Computed values

* bare (110) face of NiAl, C atom (bonded to 3 H and N; one of 3 alike) of intact adsorbed AlH3(NMe3), coverage 1.08 per nm²: r2SCAN ΔSCF on r2SCAN+rVV10 geometries (remark: not checked against measurements) initial-state part of the C 1s shift (relative to C bonded to 3 H and N in gaseous AlH3(NMe3), after adding the adsorbate-free surface's work function) 1.35 eV
* Ru(0001) with a quarter monolayer of atomic oxygen adsorbed at hcp hollows in a (2×2) arrangement, C atom (bonded to 2 H, N and C; C-N 1.48 Å, C-C 1.54 Å) of intact adsorbed trimethyl(pyrrolidino)silane, coverage 0.99 per nm²: r2SCAN ΔSCF on r2SCAN+rVV10 geometries (remark: not checked against measurements) initial-state part of the C 1s shift (relative to C bonded to 2 H, N and C in gaseous SiMe3(NC4H8), after adding the adsorbate-free surface's work function) 1.30 eV
* clean Si(100)-p(2×2) with buckled dimers, C atom (bonded to N and 2 C; one of 2 alike) of intact adsorbed benzotriazole, coverage 0.85 per nm²: r2SCAN ΔSCF on r2SCAN+rVV10 geometries (remark: not checked against measurements) initial-state part of the C 1s shift (relative to C bonded to N and 2 C in gaseous benzotriazole, 1.38, 1.40 and 1.41 Å from its heavy neighbours) 2.12 eV
* bare (100) face of TiN, C atom (bonded to 3 H and In; one of 3 alike) of intact adsorbed InMe3, coverage 0.86 per nm²: r2SCAN ΔSCF on r2SCAN+rVV10 geometries (remark: not checked against measurements) initial-state part of the C 1s shift (relative to C bonded to 3 H and In in gaseous InMe3, after adding the adsorbate-free surface's work function) -0.09 eV